SiO2 (P3121, no. 152) (trigonal α-quartz lattice, stretched along [0001], other strains unconstrained) was studied in r2SCAN meta-GGA, where its E_strain at tensile strain ε = 42.5% equals 903.1 meV/atom and its E_strain at tensile strain ε = 45% equals 1021.9 meV/atom.